Calculated properties

When a (100)-oriented Hf4AuZn surface (space group #12) (22.7 Å thick) is calculated with DFT-PBEsol, the work function is 4.11 eV.
When a (001) film of NiCu4 (about 11 Å thick ({311} on the underlying cubic axes), with Fe for the outermost Cu) is calculated with BLYP, the density of states within about 0.2 eV of the Fermi level is 0.725 states/eV per atom, the spin polarisation near the Fermi level is -52.04 % and the largest spin moment on one atom is 3.043 μB.
When a neutral missing lithium atom in ferroelectric LiTaO3 (supercell size: 40 atoms, reference: pure elements) is calculated with PET-OMat-S+D3(BJ) (machine-learned potential), the formation energy is 4.44 eV.
When a neutral Mg-on-Cd antisite in Mg2CdZnO4 (space group P3m1) (32-atom cell, from the pure elements) is calculated with PW91 (remark: doubtful: it includes the strain energy of another functional's geometry), the formation energy is -3.85 eV.
When beta-BiF3 is calculated with HSE06@PBE, the computed smallest direct gap is 6.736 eV.
We ran DFT-PBEsol on antimony at the silicon position in H2ZnSiO4 (space group #6) (substituted fraction x = 1/4) (remark: doubtful) and found that its net spin moment of the cell is 0.261 μB and its largest spin moment on one atom is 0.064 μB.
We ran r2SCAN+rVV10 on HfPtSSe3 (space group P3m1) and found that its density of states within about 0.4 eV of the Fermi level is 0.098 states/eV per atom.
We ran DFT-PBEsol on Cl substituting for Se (site 2 of 6) in a sheet of Zr3HfSe8 (1 in 24) and found that its computed widest gap near the Fermi level is 0.771 eV and its computed gap between filled and empty levels is 0.000 eV.
We ran DFT-r2SCAN on Ga2AlInAs2Sb2 (space group #6) (remark: doubtful: it includes the strain energy of another functional's geometry) and found that its formation energy is -0.34 eV per atom.
We ran DFT-PBEsol on a (11-20)-oriented Ga5P3As2 surface (space group #160) (5.9 Å thick) and found that its surface energy is 0.83 J/m².
When a (11-20) film of CoNiGeSi3 (about 8 Å thick) is calculated with DFT-PBE, the computed band gap is 0.00 eV.
When a (010)-oriented Sr2PdZnSi6 surface (space group #8) (6.6 Å thick) is calculated with DFT-PBE, the mean distance to the nearest neighbour is 2.620 Å, the distance between the film's outermost nuclei is 4.465 Å and the shortest distance between two atoms is 2.389 Å.
We ran WC on the (100) surface of WTiO4 (space group I-4m2) (7.8 Å film) (remark: doubtful) and found that its density of states within about 0.2 eV of the Fermi level is 0.129 states/eV per atom.
When CuAu-I GaAlAs2 is calculated with HSE06@PBE, the computed band gap is 1.77 eV.
We ran PET-OMat-S+D3(BJ) (machine-learned potential) on a sheet of SnSb2Se2Te2 (space group #160) (2-layer stack) and found that its cleavage energy is 0.47 J/m².
When MnFe2Ni9 (space group #123) is calculated with PET-OMat-S (machine-learned potential), the shear modulus (Hill average) is 93.89 GPa, the Young's modulus (Hill average) is 237.4 GPa, the elastic constant C11 is 241.8 GPa, the elastic constant C12 is 129.6 GPa, the elastic constant C13 is 131.4 GPa and the elastic constant C33 is 241.8 GPa.